Calculated properties

Formula & Symmetry & Theory & Remark & Mean electron mass [electron masses] \\
\hline
CsKCd2AsP & C2/m & HISS & - & 0.10 \\
LaPtI (lanthanum platinum iodide) & P$\bar{3}$m1 & MGGAC & - & 1.55 \\
Na2SnCd2Te4 & C2/m & PBEsol & - & 0.25 \\
barium fluorotitanate & Fm$\bar{3}$m & r²SCAN+rVV10+SOC & doubtful & 5.44 \\